Simulation summary

| Formula | Case | Method | Remark | Result |
|---|---|---|---|---|
| β-Si3N4 (0001) with surface densities of 6.0 nm⁻² for NH2 and 6.0 nm⁻² for NH | surface N atom (bonded to 2 H and Si, and to Ti of the adsorbate; donating an H bond to N; 0.1 Å above the adsorbate-free surface's top heavy atom) beside intact adsorbed Ti(OiPr)4, areal coverage of 0.67 per square nanometer | HSE06 ΔSCF on r2SCAN+rVV10 geometries | its lab check passed, but had no case like this | N 1s core ionization energy (relative to the vacuum level of the surface with no adsorbate, calibrated using one experimental peak) 402.31 eV; N 1s chemical shift referenced to the substrate's own N 1s line 1.88 eV |
| amorphous SiO2 with 4.1 OH groups/nm² | N atom (in a molecule with no bond to the surface; bonded to H and 2 Si; accepting an H bond from O, donating an H bond to O) of intact adsorbed SiMe3(NHSiMe3), areal coverage of 0.69 per square nanometer | HSE06 ΔSCF on r2SCAN+rVV10 geometries | its lab check passed, but had no case like this; one small patch, and a learned potential made the glass; the surface is metastable, as it has a lower form | N 1s core ionization energy (relative to the vacuum level of the surface with no adsorbate, calibrated using one experimental peak) 403.27 eV |